{"compound": "hydroxylated monoclinic HfO2(-111), with 2.3 terminal OH, 2.3 bridging OH and 2.3 H2O per nm²", "system": "surface Hf atom (bonded to 6 O, and to O of the adsorbate; 2.0 Å below the adsorbate-free surface's top heavy atom) beside intact adsorbed MoO2Cl2, coverage 0.76 per nm²", "method": "r²SCAN ΔSCF on r²SCAN+rVV10 geometries", "remark": "its lab check passed, but had no case like this; a bond of the surface opens; less sure for a transition metal in a compound", "E_B(Hf 4f7/2) − E_B(substrate Hf 4f7/2) [eV]": 0.22, "initial-state part of BE(Hf 4f7/2) − BE(substrate Hf 4f7/2) [eV]": 0.14, "Hf 4f7/2 final-state shift vs. the substrate line [eV]": 0.08}
{"compound": "amorphous In-Ga-Zn oxide (In:Ga:Zn = 1:4:1)", "system": "In atom (bonded to 6 O; 3.26 Å from the defect) at interstitial H (charge -1; as H on metal; nearest metals Zn at 1.7 Å, Zn at 1.7 Å, Ga at 2.6 Å, Ga at 3.1 Å and In at 3.3 Å)", "method": "HSE06 on r²SCAN geometries", "remark": "such values missed their lab check, which had only other elements; a learned potential made the glass; usually not the lowest form at this charge", "nuclear quadrupole interaction constant C_Q(¹¹⁵In) [MHz]": -142}
{"compound": "tungsten monocarbide", "space_group": "P6̄m2", "system": "WC-type phase, biaxial tension in (0001), ε_xx = ε_yy, σ_zz = 0, z normal to the plane", "method": "r²SCAN", "out-of-plane strain at 12% biaxial strain [%]": -3.3, "out-of-plane strain at 14% biaxial strain [%]": -3.7}
{"compound": "alpha-aluminum(III) oxide", "space_group": "R3̄c", "system": "ruthenium interstitial, charge -1, spin 1/2, about C1 symmetry, nucleus: O with 3 Al at 1.83 to 1.93 Å and 1 Ru at 2.25 Å, 2.25 Å from the atom with the most spin", "method": "r²SCAN on HSE06 geometries", "remark": "this charge is never the stable one", "¹⁷O NQCC [MHz]": 1.86, "∫(ρ↑ − ρ↓) dV over the atom's Voronoi cell [electrons]": 0.082}
{"compound": "intermediate in the aqueous cleavage of the Si-H bond of Si(SiH3)3-H (a cluster model of silicon) by HF2⁻", "system": "1 further explicit water, etchant at 1 mol/L, associative path; at this point: adduct", "method": "B3LYP-D4/C-PCM", "interatomic distance r(Si-H) for the bond to the departing group [Å]": 1.491, "Si–F bond distance (new bond) [Å]": 1.934, "angle between the newly formed bond and the leaving-group bond [deg]": 85}
{"compound": "amorphous InGaZnO4", "system": "O atom (bonded to 1 Ga and 2 Zn; to 1 In, 1 Ga and 2 Zn without the defect; 3.21 Å from the defect) at interstitial H (charge -1; as a hydroxyl; nearest metals Ga at 2.6 Å, Ga at 2.7 Å, In at 2.9 Å, Ga at 3.0 Å and Ga at 3.4 Å)", "method": "r²SCAN", "remark": "such values missed their lab check; a learned potential made the glass; metals trap two of the electrons, and in HSE06 such forms are almost never as stable as charge +1; includes a lasting rearrangement of the glass", "electric quadrupole coupling constant C_Q of the O-17 nucleus [MHz]": -4.56, "asymmetry parameter η of the electric field gradient tensor": 0.56}
{"compound": "monoclinic zirconium(IV) oxide", "system": "niobium-strontium pair (Nb(Zr)–Sr(Zr)), charge -2, spin 1/2, about C1 symmetry, nucleus: Zr with 7 O at 1.99 to 2.31 Å, 3.92 Å from the atom with the most spin", "method": "DD-PBE0 on HSE06 geometries", "∫(ρ↑ − ρ↓) dV over the atom's Voronoi cell [electrons]": 0.020}
{"compound": "amorphous In-Zn oxide (In:Zn = 5:1)", "system": "O atom (bonded to 2 In and 2 Zn; 3.12 Å from the defect) at an O vacancy holding one H (charge -1; as H on metal; the missing O was bonded to 4 In; nearest metals In at 1.9 Å, In at 2.0 Å, In at 2.3 Å, In at 2.9 Å and Zn at 3.7 Å)", "method": "r²SCAN", "remark": "such values missed their lab check; a learned potential made the glass; it may ionize in a larger cell; metals trap two of the electrons, and in HSE06 such forms are almost never as stable as charge +1", "electric quadrupole coupling constant C_Q of the O-17 nucleus [MHz]": 2.06, "asymmetry parameter η of the electric field gradient tensor": 0.26}
{"compound": "bare Ru(0001)", "system": "band of the antisymmetric C-H stretch of CH3 bonded to three Ru (one mode per cell) at the reacting site after the step AlMe2(OiPr) → AlMe(OiPr)* + Me*, 1.0 nm² cell", "method": "rev-vdW-DF2", "remark": "the product may have lower forms", "mean length of the bonds involved in the stretch [Å]": 1.123}
{"compound": "amorphous indium-gallium oxide (2:1 In:Ga)", "system": "O atom (bonded to 2 In and 2 Ga; 2.58 Å from the defect) at an O vacancy (charge 0; the missing O was bonded to 1 In and 2 Ga; nearest metals Ga at 1.5 Å, In at 2.1 Å, Ga at 2.1 Å, In at 3.0 Å and In at 3.5 Å)", "method": "r²SCAN", "remark": "not checked against measurements; a learned potential made the glass; with the core hole its sign may differ", "initial-state O 1s core-level shift (CLS) from the mean O binding energy in the defect-free film [eV]": 0.55, "ΔE_B(O 1s, initial state) with respect to the same site in the defect-free cell [eV]": 0.21}
{"compound": "Si_Ta substitutional defect at the (101̄1) twin boundary in WC-type TaN", "system": "Ta substitutional site, 1.0 Å off the boundary plane, 1 solute/0.90 nm²", "method": "r²SCAN", "remark": "not checked against measurements", "solute segregation energy, referenced to a substitutional site in bulk TaN (negative values favour segregation) [eV]": -1.33}
{"compound": "HfO₂ (polar orthorhombic Pca2₁) doped with Tm on 12.5% of the cation sublattice and charge-balanced by vacancies on 3.12% of O sites", "system": "cell relaxed to zero stress, single Hf₂₈Tm₄O₆₂ SQS, all units switched together through Pbcm, oxygen penetrating the cation planes", "method": "r²SCAN+rVV10", "remark": "4f levels left out", "saddle-point volume per cation site [Å^3]": 33.24, "calculated E_gap (at the transition state) [eV]": 3.8}
{"compound": "carbon", "space_group": "Fd3̄m", "system": "substitutional lithium atom, spin state with total moment 2 μB for defect charge +1 and 3 μB for defect charge 0", "method": "DD-r²SCAN", "remark": "the spin is unsure", "ΔQ in the one-dimensional configuration coordinate diagram (+1/0) [amu^½ Å]": 1.12, "largest single-atom relaxation between charge states +1 and 0 [Å]": 0.40}
{"compound": "SiH2CH3 adsorbed on Si-terminated tetragonal MoSi2(112) precovered with 6.5 CH3 per nm²", "system": "1.24 nm² cell", "method": "RPBE//rev-vdW-DF2", "remark": "the same calculation in rev-vdW-DF2 missed its lab check on clean surfaces; the surface itself rearranges; the layer has a lower arrangement that the search missed; may include a further rebuilding of the surface", "formation energy taking CH₄(g), SiH₄(g) and H₂(g) as reference states [eV]": 1.30, "change in adsorption energy relative to the clean surface (positive = weaker binding) [eV]": 1.46}
{"compound": "InAlP₂", "space_group": "P4̄m2", "system": "tungsten dopant on an indium site", "method": "r²SCAN with HSE06 band edges", "remark": "spin-orbit coupling matters here, and is left out; less sure for a partly filled d or f shell; a charge may not be stable", "(+/2+) level relative to the valence band maximum [eV]": 0.20, "(+/2+) level's depth below the conduction band minimum [eV]": 2.06}
{"compound": "boron nitride", "space_group": "F4̄3m", "system": "nitrogen on the boron site, q = -1, point group Cs", "method": "r²SCAN", "mean separation of the defect's nitrogen atom from 2 neighbouring nitrogen atoms [Å]": 1.455, "total spin moment m_spin [μ_B]": 1}